Calculated properties

crystal	space group	theory	vibrational free energy at 50 K [meV per atom]	vibrational free energy at 100 K [meV per atom]	vibrational free energy at 200 K [meV per atom]	vibrational free energy at 298 K [meV per atom]	vibrational free energy at 600 K [meV per atom]	vibrational free energy at 1000 K [meV per atom]
CdIn₂Se₄ (cadmium indium selenide)	I4̄2m, No. 121	r2SCAN+rVV10	23	17	-9	-46	-204	-472
F₆InMnV	C2, No. 5	r2SCAN+U	43	39	21	-6	-130	-352
CsGdSe₃Zn	Cmcm, No. 63	r2SCAN+rVV10	21	14	-13	-52	-215	-491
Cr₃SSe₃	Cm, No. 8	DFT-r2SCAN	34	31	15	-12	-137	-361
AgCr₄MnS₈	F4̄3m, No. 216	DFT-r2SCAN	42	40	27	4	-107	-313
Y2TeS2	Immm	r2SCAN+rVV10	31	26	5	-27	-166	-411
delta-Al₃Pd₂	-	DFT-r2SCAN	39	37	23	-1	-116	-328
Ca3MnO4	C2/m	r2SCAN+U	53	52	43	26	-68	-248
Ge₄Li₄Sm₃	Immm, No. 71	DFT-r2SCAN	40	36	19	-8	-132	-355
Ca₄O₁₉Ru₆	I23, No. 197	DFT-r2SCAN	66	65	56	40	-46	-214
Ca₂MgO₆Pt	P2₁/c, No. 14	DFT-r2SCAN	63	62	53	37	-49	-220
C₄Ta₂Ti₃	C2/m, No. 12	DFT-r2SCAN	75	74	67	54	-22	-177
ordered WTe₁.₅Se₀.₅	Pm, No. 6	r2SCAN+rVV10	27	22	1	-32	-175	-425
ErGeLi	P6̄2m, No. 189	DFT-r2SCAN	37	34	16	-12	-139	-365
LaO₂	P1̄, No. 2	DFT-r2SCAN	51	49	35	13	-95	-295
Ag₂Cr₂O₇ (silver dichromate)	C2/m, No. 12	DFT-r2SCAN	65	61	45	21	-88	-287
BiCuO₃	Pnma, No. 62	DFT-r2SCAN	62	59	47	28	-69	-253
clinopyroxene magnesium metagermanate	C2/c, No. 15	DFT-r2SCAN	78	77	71	58	-15	-165
MoO₂ (molybdenum dioxide)	Fm3̄m, No. 225	r2SCAN+U	79	78	73	62	-5	-148
Fe6AlGe	P4/mmm	DFT-r2SCAN	41	39	26	3	-107	-313
MgAlBO4	Pnma	DFT-r2SCAN	101	101	98	90	37	-84
Cl₆InK₂Na	P2₁/c, No. 14	r2SCAN+rVV10	25	20	-4	-38	-189	-448
AgMg2AlSe4	I-42m	r2SCAN+rVV10	33	28	7	-24	-162	-404
OSeZr	P2₁3, No. 198	DFT-r2SCAN	48	45	33	11	-95	-294